Simulation summary

compound	case	theory	distance between the B-W neighbours that the load stretches most (at 0% strain) [Å]	radius of the largest void, to the nearest nucleus (at 0% strain) [Å]
interstitial boron impurity at the Σ3 (111)[1-10] symmetric tilt grain boundary in body-centered cubic tungsten	0 K tensile test normal to the grain boundary with no lateral cell relaxation, one B atom for every 0.17 nm² of boundary, 30-site bicrystal model measuring 4.5 Å in its narrowest direction with a boundary every 14 Å, original gauge length for strain taken as the clean bicrystal's length	r²SCAN	2.19	1.9